Computed values

ordered Ga₀.₈₇₅Al₀.₁₂₅P₀.₃₇₅As₀.₆₂₅ [Cm]; GFN1-xTB (tight binding); lowest optical phonon at the zone centre (negative if imaginary) 51.35 cm⁻¹
KBe₂BO₃F₂ [R32]; PBEsol; lowest optical phonon at the zone centre (negative if imaginary) 78.00 cm⁻¹; mean electronic relative permittivity 2.221; long-wavelength refractive index (mean over directions) 1.490; birefringence (extraordinary less ordinary index) -0.092; vs expt.: refractive index 1.487 (at 400 nm, in the basal plane), size of the birefringence 0.08 (single crystal, at 200 nm)